Computed values

D022 VAl$_3$, zirconium substitutional on aluminum (site 2 of 2), 3.7% Zr by r2SCAN => lattice parameter a 3.779 Å, unit-cell parameter c 8.284 Å, average nearest-neighbor distance at the 12-coordinate dopant site 2.804 Å, relative change in volume per atom 2.386 %